SiBr₃CH₃/ZrSi₂(021) (c < a < b setting, Si-terminated) / detailed balance with unit sticking on optB88-vdW//rev-vdW-DF2 (remark: the same calculation in rev-vdW-DF2 missed its lab check on binding energies) / log10(k_des/s⁻¹) at 200 °C 10.9 / log10(k_des/s⁻¹) at 300 °C 11.8 / log10(k_des/s⁻¹) at 400 °C 12.5
adsorbed CH₃N(CH₃)CH₂C(CH₃)O on Al-terminated NiAl(100) / detailed balance with unit sticking on rev-vdW-DF2 (remark: this method missed its lab check on binding energies) / log10(k_des/s⁻¹) at 200 °C -14.8 / log10(k_des/s⁻¹) at 300 °C -8.6 / log10(k_des/s⁻¹) at 400 °C -4.4
CH₃NCH₂ adsorbed on θ-CuAl₂(101) (Al/Cu-terminated) / detailed balance with unit sticking on optB88-vdW//rev-vdW-DF2 (remark: the same calculation in rev-vdW-DF2 missed its lab check on binding energies) / log10(k_des/s⁻¹) at 200 °C 1.2 / log10(k_des/s⁻¹) at 300 °C 4.1 / log10(k_des/s⁻¹) at 400 °C 6.1
Cu(P(CH3)3)(acac) adsorbed on Al/Cu-terminated η2-CuAl(001) (axes b < c < a), acac: acetylacetonate / detailed balance with unit sticking on rev-vdW-DF2 (remark: this method missed its lab check on binding energies) / log10(k_des/s⁻¹) at 200 °C -15.6 / log10(k_des/s⁻¹) at 300 °C -9.6 / log10(k_des/s⁻¹) at 400 °C -5.5
Hdmap adsorbed on Al-terminated Ni2Al3(10-11), Hdmap: 1-dimethylamino-2-propanol / detailed balance with unit sticking on rev-vdW-DF2 (remark: this method missed its lab check on binding energies) / log10(k_des/s⁻¹) at 200 °C 4.9 / log10(k_des/s⁻¹) at 300 °C 7.3 / log10(k_des/s⁻¹) at 400 °C 8.9
CH₃F adsorbed on the (131) surface of C54-phase TiSi₂ with mixed Si/Ti termination (lattice parameters a < b < c) / detailed balance with unit sticking on optB88-vdW//rev-vdW-DF2 (remark: the same calculation in rev-vdW-DF2 missed its lab check on binding energies) / log10(k_des/s⁻¹) at 200 °C 6.7 / log10(k_des/s⁻¹) at 300 °C 8.1 / log10(k_des/s⁻¹) at 400 °C 9.0
CO adsorbed on Al/Ru-terminated RuAl(110) / detailed balance with unit sticking on r2SCAN+rVV10//rev-vdW-DF2 (remark: the same calculation in rev-vdW-DF2 missed its lab check on binding energies; the slab's lower magnetic state isn't used) / log10(k_des/s⁻¹) at 200 °C -9.4 / log10(k_des/s⁻¹) at 300 °C -5.1 / log10(k_des/s⁻¹) at 400 °C -2.1
adsorbed CH₃C(CH₂)OH on W(110) / detailed balance with unit sticking on r2SCAN+rVV10//rev-vdW-DF2 (remark: the same calculation in rev-vdW-DF2 missed its lab check on binding energies) / log10(k_des/s⁻¹) at 200 °C -7.1 / log10(k_des/s⁻¹) at 300 °C -2.7 / log10(k_des/s⁻¹) at 400 °C 0.4
Al(C₂H₅)₂(CH₃O)* on Al-terminated D0₂₃ (tI16) ZrAl₃(110) / detailed balance with unit sticking on rev-vdW-DF2 (remark: this method missed its lab check on binding energies; some starts fell apart, so it may be short-lived) / log10(k_des/s⁻¹) at 200 °C -2.6 / log10(k_des/s⁻¹) at 300 °C 1.1 / log10(k_des/s⁻¹) at 400 °C 3.7